DFT results

orthorhombic Zr3LaN4 in No. 65 was studied in rMS-RPBEl, where its near-Fermi-level density of states (DOS, window half-width ≈ 0.2 eV) equals 0.288 states/eV per atom.
Within r²SCAN-L, L12 Ni3Ge (under uniaxial strain of +1.6% in the [111] direction) is found to have a near-Fermi-level density of states (DOS, window half-width ≈ 0.2 eV) of 0.623 states/eV per atom, a ⟨v_F⟩ of 1.428 10⁵ m/s, a strain energy per atom of 2.417 meV/atom and a uniaxial stress (tension positive) of 4.247 GPa.
tetragonal Co4TiGe3 in No. 139 was studied in GGA-PBEsol, where its near-Fermi-level density of states (DOS, window half-width ≈ 0.2 eV) equals 0.908 states/eV per atom, its spin polarization near E_F equals -47.66 %, its Hill-averaged shear modulus G_H equals 30.59 GPa, its Hill-averaged Young's modulus equals 86.89 GPa, its C11 equals 265.6 GPa and its C12 equals 118.2 GPa.
tetragonal PbTa2 in No. 139 ((110) plane strained biaxially by -3.6%) was studied in MS2, where its near-Fermi-level density of states (DOS, window half-width ≈ 0.2 eV) equals 0.390 states/eV per atom, its ⟨v_F⟩ equals 5.231 10⁵ m/s, its strain energy per atom equals 58.80 meV/atom and its average in-plane stress (σ_xx + σ_yy)/2 (tensile > 0) equals -14.77 GPa.
trigonal TiHf2Se6 in No. 164 (at the lattice parameters of Hf2TiS6) was studied in vdW-DF-cx, where its near-Fermi-level density of states (DOS, window half-width ≈ 0.2 eV) equals 0.235 states/eV per atom.
hexagonal Sn2Al3RhSc3 in No. 189 was studied in r²SCAN, where its near-Fermi-level density of states (DOS, window half-width ≈ 0.2 eV) equals 0.316 states/eV per atom.
Within HSE, tetragonal ZnAuMg6 in No. 139 is found to have a near-Fermi-level density of states (DOS, window half-width ≈ 0.2 eV) of 0.275 states/eV per atom.
Within HSE, FrAgF5 in C2/m (-1% biaxial strain in the (010) plane) is found to have a near-Fermi-level density of states (DOS, window half-width ≈ 0.2 eV) of 0.060 states/eV per atom.
Within TM, WC-type OsB is found to have a near-Fermi-level density of states (DOS, window half-width ≈ 0.2 eV) of 0.258 states/eV per atom and a ⟨v_F⟩ of 7.499 10⁵ m/s.
Within LDA, monoclinic W2NbVC2 in No. 6 is found to have a near-Fermi-level density of states (DOS, window half-width ≈ 0.2 eV) of 0.445 states/eV per atom.
Within LDA (VWN), orthorhombic GaCu4La in No. 65 is found to have a near-Fermi-level density of states (DOS, window half-width ≈ 0.2 eV) of 0.490 states/eV per atom.
Within AM05, TaNi in P4/mmm is found to have a near-Fermi-level density of states (DOS, window half-width ≈ 0.2 eV) of 0.917 states/eV per atom and a ⟨v_F⟩ of 4.722 10⁵ m/s.
hexagonal Sn2Al3RhY3 in No. 189 was studied in HSE, where its near-Fermi-level density of states (DOS, window half-width ≈ 0.2 eV) equals 0.210 states/eV per atom, its Hill-averaged shear modulus G_H equals 61.30 GPa, its Hill-averaged Young's modulus equals 148.8 GPa, its C11 equals 142.6 GPa, its C12 equals 46.39 GPa and its C13 equals 58.98 GPa.
Within r²SCAN-L, marcasite-type RuN2 (under uniaxial strain of +4.5% in the [001] direction) (remark: doubtful: the average over energy may be far from the value at the Fermi level itself, and can even change the other way) is found to have a near-Fermi-level density of states (DOS, window half-width ≈ 0.2 eV) of 0.465 states/eV per atom.
Within LDA (VWN), 1T-VS2 (+3.38% [11-20]/[0001] shear strain) is found to have a near-Fermi-level density of states (DOS, window half-width ≈ 0.2 eV) of 0.849 states/eV per atom, a ⟨v_F⟩ of 2.647 10⁵ m/s and a largest local spin magnetic moment μ_spin of 0.000 μB.
Within r²SCAN-L, tetragonal GaHfCo2 in No. 123 ((001) plane strained biaxially by +1.5%) is found to have a near-Fermi-level density of states (DOS, window half-width ≈ 0.2 eV) of 0.872 states/eV per atom, a ⟨v_F⟩ of 2.465 10⁵ m/s and an average in-plane stress (σ_xx + σ_yy)/2 (tensile > 0) of 2.322 GPa.
hexagonal TiSc2O in No. 194 (at the lattice parameters of Sc2ZrO) was studied in LDA, where its near-Fermi-level density of states (DOS, window half-width ≈ 0.2 eV) equals 1.002 states/eV per atom.
Within vdW-DF2, cubic Ag4PdCa in No. 216 is found to have a near-Fermi-level density of states (DOS, window half-width ≈ 0.2 eV) of 0.308 states/eV per atom.
Within GGA-PBEsol, tetragonal ZnIrBa2N in No. 123 is found to have a near-Fermi-level density of states (DOS, window half-width ≈ 0.2 eV) of 0.443 states/eV per atom.
Within LDA, cubic CoFe2Si in No. 216 (at the lattice parameters of Fe2CoGe) is found to have a near-Fermi-level density of states (DOS, window half-width ≈ 0.2 eV) of 0.610 states/eV per atom, a ⟨v_F⟩ of 3.277 10⁵ m/s, a spin polarization near E_F of 1.65 % and a largest local spin magnetic moment μ_spin of 2.788 μB.
Rh2CuAl in P4/mmm was studied in r²SCAN-L, where its near-Fermi-level density of states (DOS, window half-width ≈ 0.2 eV) equals 0.997 states/eV per atom and its ⟨v_F⟩ equals 2.830 10⁵ m/s.
Zr6PtSb2 in P-62m (+3.6% biaxial strain in the (11-20) plane) was studied in r²SCAN, where its near-Fermi-level density of states (DOS, window half-width ≈ 0.2 eV) equals 0.719 states/eV per atom, its strain energy per atom equals 33.85 meV/atom and its average in-plane stress (σ_xx + σ_yy)/2 (tensile > 0) equals 6.413 GPa.
Within HSE, tetragonal TaV in No. 129 is found to have a near-Fermi-level density of states (DOS, window half-width ≈ 0.2 eV) of 1.133 states/eV per atom and a ⟨v_F⟩ of 4.502 10⁵ m/s.
tetragonal Cd2Au3 in No. 139 was studied in GGA-PBEsol (remark: doubtful: it relaxed to a cell whose proportions differ from the given one's by over 8%), where its near-Fermi-level density of states (DOS, window half-width ≈ 0.2 eV) equals 0.273 states/eV per atom.
Within HSE, tetragonal Co8Mo in No. 139 is found to have a near-Fermi-level density of states (DOS, window half-width ≈ 0.2 eV) of 0.361 states/eV per atom, a spin polarization near E_F of 9.94 % and a largest local spin magnetic moment μ_spin of 2.151 μB.
Within LDA, monoclinic TiB3N4 in No. 6 is found to have a near-Fermi-level density of states (DOS, window half-width ≈ 0.2 eV) of 0.201 states/eV per atom.
trigonal SnNbTiC in No. 164 was studied in r²SCAN+rVV10, where its near-Fermi-level density of states (DOS, window half-width ≈ 0.2 eV) equals 0.447 states/eV per atom.
Within HSE12s, Rh2CuAl2 in P3m1 is found to have a near-Fermi-level density of states (DOS, window half-width ≈ 0.2 eV) of 0.249 states/eV per atom.
Within TM, tetragonal IrBa2O4 in No. 139 (under uniaxial strain of -0.5% in the [110] direction) is found to have a near-Fermi-level density of states (DOS, window half-width ≈ 0.2 eV) of 0.538 states/eV per atom, a strain energy per atom of 0.244 meV/atom and a uniaxial stress (tension positive) of -0.839 GPa.
tetragonal Cu5SbTe2 in No. 139 was studied in r²SCAN+rVV10, where its near-Fermi-level density of states (DOS, window half-width ≈ 0.2 eV) equals 0.344 states/eV per atom, its Hill-averaged shear modulus G_H equals 21.76 GPa, its Hill-averaged Young's modulus equals 56.36 GPa, its C11 equals 95.22 GPa, its C12 equals 41.36 GPa and its C13 equals 30.21 GPa.
Within TASK, tetragonal NbO2 in No. 136 (at the lattice parameters of TiO2) is found to have a near-Fermi-level density of states (DOS, window half-width ≈ 0.2 eV) of 0.580 states/eV per atom.
orthorhombic MoNbV6 in No. 38 was studied in LDA, where its near-Fermi-level density of states (DOS, window half-width ≈ 0.2 eV) equals 1.583 states/eV per atom.